First-principles data

compound, space group, case, theory, remark, result
Mo₃S₄Se₄W, "P3m1, trigonal", +1.2% biaxial strain in the (0001) plane, PET-OMat-S+D3(BJ) (machine-learned potential), -, "energy relative to the unstrained cell 3.957 meV/atom; mean in-plane stress, positive in tension 2.793 GPa"
I₃In₄Sb₃, "P2/m, monoclinic", -0.75% biaxial strain in the (001) plane, r²SCAN, doubtful: it includes the strain energy of another functional's geometry, energy relative to the unstrained cell 3.886 meV/atom
ordered W₀.₅Mo₀.₅S₂, -, "sheet, +2.25% biaxial strain in its plane", Stillinger-Weber (force field), -, "energy relative to the unstrained cell 12.14 meV/atom; mean in-plane stress, positive in tension 2.904 N/m"
AlGaIn₂O₆, "Cm, monoclinic", +3% biaxial strain in the (001) plane, MACE-MPA-0 (machine-learned potential), -, "energy relative to the unstrained cell 13.40 meV/atom; mean in-plane stress, positive in tension 5.821 GPa"
KLaSi₄, "Pmmm, orthorhombic", +3% biaxial strain in the (100) plane, GGA-PBE, doubtful, energy relative to the unstrained cell 9.311 meV/atom
wurtzite MgO, "P6₃mc, hexagonal", +1% biaxial strain in the (10-10) plane, GGA-PBE, -, "energy relative to the unstrained cell 1.165 meV/atom; mean in-plane stress, positive in tension 1.623 GPa"
Ag3Cu2NiSn2, Pm, -2.25% biaxial strain in the (001) plane, PET-OMat-S (machine-learned potential), -, "energy relative to the unstrained cell 5.614 meV/atom; mean in-plane stress, positive in tension -2.322 GPa"
ordered Sn₀.₅Ge₀.₅, "P3m1, trigonal", -1% biaxial strain in the (0001) plane, GGA-PBEsol, -, "energy relative to the unstrained cell 2.023 meV/atom; mean in-plane stress, positive in tension -1.010 GPa"
OSn, "Pmn2₁, orthorhombic", +0.5% uniaxial strain along [001], PBEsol+D3(BJ), doubtful: it relaxed to a cell whose proportions differ from the given one's by over 8%, "energy relative to the unstrained cell 0.058 meV/atom; uniaxial stress, positive in tension 0.194 GPa"
LuO₃Y, "P3m1, trigonal", +2.4% biaxial strain in the (0001) plane, PET-OMAD-S (machine-learned potential), -, "energy relative to the unstrained cell 2.304 meV/atom; mean in-plane stress, positive in tension 2.564 GPa"
ordered SnS₁.₅Se₀.₅, "Pmc2₁, orthorhombic", "+2.4% uniaxial strain along [010], other dimensions held", SevenNet-l3i5+D3(BJ) (machine-learned potential), -, "energy relative to the unstrained cell 4.193 meV/atom; uniaxial stress, positive in tension 2.255 GPa"
Mg3As2, Pn-3m, "+2.4% biaxial strain in the (001) plane, other dimensions held", r²SCAN, -, "energy relative to the unstrained cell 10.70 meV/atom; mean in-plane stress, positive in tension 2.899 GPa"
ordered Mg₀.₅Zn₀.₅O, "R3̄m, rhombohedral", +1% uniaxial strain along [0001], rigid-ion Morse (force field), -, "energy relative to the unstrained cell 0.819 meV/atom; uniaxial stress, positive in tension 2.840 GPa"
O₆Se₂Ti, "P2₁/c, monoclinic", +3% biaxial strain in the (100) plane, GGA-PBE, -, "energy relative to the unstrained cell 3.042 meV/atom; mean in-plane stress, positive in tension 0.866 GPa"
N₄ScTi₃, "Pm3̄m, cubic", "+2% biaxial strain in the (001) plane, other dimensions held", GFN1-xTB (tight binding), -, "energy relative to the unstrained cell 10.13 meV/atom; mean in-plane stress, positive in tension 7.281 GPa"
SnPtS2Se2, P3m1, +1.12% shear strain between [11-20] and [0001], PBE+D3(BJ), -, energy relative to the unstrained cell 0.139 meV/atom; shear stress 0.181 GPa
NiCo3Si8, Cmmm, +0.8% biaxial strain in the (010) plane, CHGNet 0.3.0 (machine-learned potential), -, "energy relative to the unstrained cell 0.340 meV/atom; mean in-plane stress, positive in tension 0.548 GPa"
Al₂O₃, "R3̄, rhombohedral", +3% shear strain between [1-100] and [0001], GGA-PBEsol, -, energy relative to the unstrained cell 2.428 meV/atom; shear stress 2.841 GPa
MoSe₃TaTe, -, "sheet, +1% biaxial strain in its plane", PET-OMat-S (machine-learned potential), -, "energy relative to the unstrained cell 2.050 meV/atom; mean in-plane stress, positive in tension 0.958 N/m"
BaHf₂O₆Sr, "Fm3̄m, cubic", -1.5% biaxial strain in the (001) plane, GGA-PBEsol, -, "energy relative to the unstrained cell 8.693 meV/atom; mean in-plane stress, positive in tension -6.527 GPa"
ordered Zr₀.₂Ti₀.₈N, "I4/m, tetragonal", +2% biaxial strain in the (001) plane, GFN1-xTB (tight binding), -, "energy relative to the unstrained cell 10.25 meV/atom; mean in-plane stress, positive in tension 7.595 GPa"
ordered InP₀.₅As₀.₅, "P4̄m2, tetragonal", -1.2% biaxial strain in the (001) plane, PBE+D3, -, "energy relative to the unstrained cell 1.902 meV/atom; mean in-plane stress, positive in tension -0.936 GPa"
Si₄TaTi, "P2₁/m, monoclinic", -0.5% biaxial strain in the (001) plane, PET-OMAD-S (machine-learned potential), -, "energy relative to the unstrained cell 0.511 meV/atom; mean in-plane stress, positive in tension -1.155 GPa"
BiSbSe₃, -, "sheet, -1% biaxial strain in its plane", r²SCAN, -, "energy relative to the unstrained cell 1.849 meV/atom; mean in-plane stress, positive in tension -0.975 N/m"